{"formula": "β-moly disilicide", "case": "-0.5% uniaxial strain along [11-20]", "xc": "Hartree-Fock", "calculated electronic band gap [eV]": 5.40}
{"formula": "NbSi2O6", "sg": "P-31m", "case": "on the lattice of NbGe2O6", "xc": "WC", "density of states within about 0.2 eV of the Fermi energy [states/eV per atom]": 0.620}
{"formula": "cubic Fe3Cu", "sg": "Pm-3m", "xc": "DFT-LDA", "total magnetic moment per atom [μB per atom]": 1.33}
{"formula": "Zr2Cu2GeSiSb2", "sg": "P-4m2", "xc": "r²SCAN", "cell volume per atom [Å^3/atom]": 18.5}
{"formula": "Y2Al3Si2", "sg": "C2/m", "case": "-2.4% biaxial strain in the (100) plane", "xc": "r²SCAN", "density of states within about 0.2 eV of the Fermi energy [states/eV per atom]": 0.279, "energy difference ΔE with respect to the unstrained lattice [meV per atom]": 15.67, "average of the two in-plane principal stresses (tension taken as positive) [GPa]": -5.604}
{"formula": "hexagonal EuPt", "sg": "P63/mmc", "xc": "HSE", "isotropic aggregate VS [km/s]": 1.570, "elastic-constant Debye temperature TD [K]": 174.9}
{"formula": "orthorhombic PbH3BrClF", "sg": "Pnma", "case": "at 1 GPa", "xc": "rVV10", "remark": "without LO-TO splitting", "highest-frequency Γ mode without LO–TO splitting [cm^-1]": 1840}
{"formula": "tetragonal Sc4Pd4SnPb", "sg": "P4/mbm", "xc": "SOGGA11", "remark": "doubtful: it includes the strain energy of another functional's geometry", "total energy with respect to the P4/m-ordered phase [meV per atom]": 0.941}
{"formula": "rhombohedral Ir2CuAl4", "sg": "R-3m", "case": "+1.5% biaxial strain in the (0001) plane", "xc": "GGA-PBEsol", "density of states within about 0.2 eV of the Fermi energy [states/eV per atom]": 0.244, "energy difference ΔE with respect to the unstrained lattice [meV per atom]": 7.058, "average of the two in-plane principal stresses (tension taken as positive) [GPa]": 5.179}
{"formula": "hexagonal Co2In", "sg": "P63/mmc", "xc": "GGA-PBEsol", "density of states within about 0.2 eV of the Fermi energy [states/eV per atom]": 1.838, "spin polarisation of the electronic states near the Fermi level [%]": -67.84, "highest spin moment of any atom [Bohr magnetons]": 1.432}
{"formula": "orthorhombic samarium disulfide", "sg": "Pbcm", "xc": "rVV10", "D_calc [g/cm^3]": 5.101, "mean nearest-neighbor separation [Å]": 2.732, "a [Å]": 6.966, "cell parameter along the b axis [Å]": 7.628, "unit-cell parameter c [Å]": 5.256, "shortest distance between samarium and a neighbouring atom [Å]": 2.785, "observed": "SmS2 (cubic): density = 5.66 g/cm³"}
{"formula": "cubic NbCu3", "sg": "Fm-3m", "xc": "PET-MAD-S 1.6 (machine-learned potential)", "isotropic shear modulus μ (Hill approximation) [GPa]": 42.64, "isotropic Young's modulus in the Voigt–Reuss–Hill (VRH) scheme [GPa]": 117.7, "elastic stiffness constant C11 [GPa]": 246.8, "elastic stiffness constant C12 [GPa]": 92.59, "elastic stiffness constant C13 [GPa]": 152.8, "elastic stiffness constant C33 [GPa]": 187.2}
{"formula": "LaCu3Sb2", "sg": "P-3m1", "xc": "r²SCAN", "density of states within about 0.2 eV of the Fermi energy [states/eV per atom]": 0.094}
{"formula": "tetragonal ordered Cd0.8Hg0.2O", "sg": "I4/m", "xc": "SevenNet-0 (machine-learned potential)", "isotropic shear modulus μ (Hill approximation) [GPa]": 37.01, "isotropic Young's modulus in the Voigt–Reuss–Hill (VRH) scheme [GPa]": 101.3, "elastic stiffness constant C11 [GPa]": 170.5, "elastic stiffness constant C12 [GPa]": 102.7, "elastic stiffness constant C13 [GPa]": 108.8, "elastic stiffness constant C33 [GPa]": 173.7}
{"formula": "monoclinic La4AgAuGa4", "sg": "Cm", "xc": "GGA-PBEsol", "D_calc [g/cm^3]": 7.829, "mean nearest-neighbor separation [Å]": 2.833, "a [Å]": 10.80, "cell parameter along the b axis [Å]": 4.613, "unit-cell parameter c [Å]": 11.06, "lattice parameter β (conventional cell) [degrees]": 118.7}
{"formula": "monoclinic XeC2O4F2", "sg": "C2/m", "xc": "r2SCAN+D3(BJ)", "electron band mass [m_0]": 1.92}
{"formula": "tetragonal Rb2CdGeSe4", "sg": "I-4", "xc": "MS-B86bl", "median energy of optical transitions [eV]": 5.398}
{"formula": "L10 MnPd", "xc": "r²SCAN", "formation energy from the elements [eV/atom]": -0.52}
{"formula": "SrSnHf2O6", "sg": "R3", "xc": "r²SCAN", "directional harmonic mean hole mass ⟨1/mh*⟩⁻¹ [m_0]": 1.158, "isotropic shear modulus μ (Hill approximation) [GPa]": 36.70, "isotropic Young's modulus in the Voigt–Reuss–Hill (VRH) scheme [GPa]": 94.54, "elastic stiffness constant C11 [GPa]": 194.8, "elastic stiffness constant C12 [GPa]": 92.19}
{"formula": "rhombohedral Ga2S2Se", "sg": "R-3m", "case": "on the lattice of Sc2S2Se", "xc": "HSE06+D3(BJ)", "calculated electronic band gap [eV]": 0.56}
{"formula": "W2S2SeTe", "case": "sheet", "xc": "DFT-LDA", "remark": "doubtful", "E_vac − E_VBM [eV]": 5.45}
{"formula": "monoclinic Ni3In2Te2", "sg": "C2/m", "case": "+1.5% biaxial strain in the (100) plane", "xc": "HSE", "calculated electronic band gap [eV]": 0.00}
{"formula": "beta-Zn2P2O7", "sg": "C2/m", "xc": "GGA-PBEsol", "formation energy from the elements [eV/atom]": -2.06, "observed": "Zn2P2O7 (C2/c): formation enthalpy = -600 kcal/mol (single crystal, 298.15 K)"}
{"formula": "tetragonal MgAl2GeN4", "sg": "I-42m", "xc": "PET-MAD-S 1.6 (machine-learned potential)", "remark": "without LO-TO splitting", "highest-frequency Γ mode without LO–TO splitting [cm^-1]": 735}